| crystal | space group | case | theory | remark | magnetic moment [Bohr magnetons per atom] |
|---|---|---|---|---|---|
| CeZn2Al2(1 0 0) slab | #139 | slab thickness = 6.2 Å | DFT-PBEsol | doubtful | 0.08 |
| MnHgSe2(11-20) slab | #166 | slab thickness = 8.4 Å | DFT-PBEsol | - | 0.52 |
| D03 Fe3Ge(1 1 0) slab | - | slab thickness = 4.0 Å | DFT (r2SCAN) | - | 2.18 |
| SrCuNiF6 | #5 | - | r2SCAN+rVV10 | - | 0.33 |